First-principles data

compound	case	theory	remark	quadrupole coupling C_Q of ¹¹⁵In [MHz]
amorphous InGaZnO4 (cooled at 3 K/ps)	In atom (bonded to 6 O; 3.11 Å from the defect) at an O vacancy holding two H (charge 0; as two H on metals; the missing O was bonded to 2 In and 1 Ga; nearest metals Ga at 1.9 Å, In at 2.0 Å, In at 2.5 Å, Zn at 3.1 Å and Ga at 3.4 Å)	HSE06 on r²SCAN geometries	such values missed their lab check, which had only other elements; a learned potential made the glass	225